Compound & Symmetry & System & Theory & Remark & N↑ − N↓ in the atom's Voronoi cell [electrons] \\
\hline
monoclinic HfO$_{2}$ & P2$_{1}$/c & Ba$_\text{Hf}$-F$_\text{O}$ complex, charge 0, spin 1/2, on the O site with 3 Hf at a mean 2.08 Å, about C1 symmetry, nucleus: Hf with 7 O at 2.00 to 2.76 Å, 2.76 Å from the atom with the most spin & PBEsol on HSE06 geometries & this charge is never the stable one & -0.006 \\